Computed values

| Crystal | Space group | System | Theory | Remark | Result |
|---|---|---|---|---|---|
| OH-terminated amorphous SiO2 (4.1 OH nm⁻²) | - | reaction O-[C5H13O2Si]* + Hf(NEtMe)4 → O-Hf(NEtMe)3* + [C5H13O2Si]NEtMe (Hf(NEtMe)4 = tetrakis(ethylmethylamido)hafnium) at a full inhibitor layer of trimethoxy(propyl)silane (bound by Si(nPr)(OMe)3 + H* → SiC5H13O2* + CH4O; 2.8 per nm²), less one molecule per cell,, in-plane cell area 1.45 nm² | r²SCAN+rVV10 | not checked against measurements; one patch of a glass that a learned potential made; the slab has a lower form | E_TS relative to the separated reactants 1.10 eV; reaction energy before product desorption, relative to the separated reactants 0.54 eV; overall reaction energy, separated reactants to separated products -0.46 eV |
| InGaZnO4 (space group R3m) with 6.25% Sn substitution on the Ga sublattice (7.7×10²⁰ cm⁻³) | - | Ga and Zn ordered into separate layers, periodic impurities in the neutral charge state, lattice vectors from r2SCAN before doping, SOC off | LAK on r²SCAN geometries | not checked against measurements | Fermi level position above the CBM 0.950 eV |
| amorphous InGaZnO4 of low density (5.53 g/cm³) | - | Zn atom (bonded to 4 O; 3.52 Å from the defect) at an O vacancy (charge +2; the missing O was bonded to 3 In and 1 Zn; nearest metals In at 2.2 Å, In at 2.4 Å, In at 2.8 Å, In at 3.3 Å and Zn at 3.5 Å) | r2SCAN meta-GGA | not checked against measurements; a learned potential made the glass; includes a lasting rearrangement of the glass; without the cell's charged background, about 0.2 eV higher per unit of positive charge; with the core hole its sign may differ | initial-state Zn 1s core-level shift (CLS) from the mean Zn binding energy in the defect-free film 0.04 eV; defect-induced initial-state shift in the Zn 1s binding energy of the same atom 0.09 eV |
| gas-phase NbF5(PH3) fragmentation yielding NbF5 and PH3 | - | - | B2GP-PLYP-D3(BJ)//ωB97X-D3(BJ) | not checked against measurements | ΔE_diss(0 K) 0.58 eV |
| W(110) (clean surface) | - | reaction MoOCl4 → MoOCl3* + Cl* at a full inhibitor layer of (dimethylamino)trimethylsilane (bound by SiMe3(NMe2) → SiC5H14N* + ½ H2; 2.0 per nm²), in-plane cell area 1.48 nm² | optB88-vdW//r²SCAN+rVV10 | not checked against measurements; other bonds change too; the inhibitors move aside, over an unknown barrier | reaction energy before product desorption, relative to the separated reactants -4.25 eV |
| isolated neutral O–Kr diatomic system | - | lowest electronic state identified | scalar-relativistic r²SCAN | - | gap from the lowest to the next electron configuration found with the atoms 2.6 Å apart 0.38 eV; gap from the lowest to the next electron configuration found with the atoms 2.8 Å apart 0.21 eV |
| the reaction C2H5* → C2H4* + H* on Si-terminated C54-TiSi2(111) | - | - | harmonic transition-state theory on r²SCAN+rVV10//rev-vdW-DF2 | the same calculation in rev-vdW-DF2 missed its lab check on barriers | base-10 logarithm of the forward reaction rate constant in s⁻¹ at 200 °C -1.9; base-10 logarithm of the forward reaction rate constant in s⁻¹ at 300 °C 0.6; base-10 logarithm of the forward reaction rate constant in s⁻¹ at 400 °C 2.3; log10(k_rev/s⁻¹) at 300 °C, per site at unit coverages 3.6 |
| CuAl2 | I4/mcm | free-standing 1.84 nm thick (110) film, 17 atomic layers, both faces Al-terminated and cut 1.35 Å above the next Al layer, with 4.9 N atoms/nm² adsorbed in an ordered layer on the top face | RPBE on rescaled r²SCAN geometries | - | DOS(E_F) normalised by the number of atoms in the conductor 0.337 states/(eV atom) |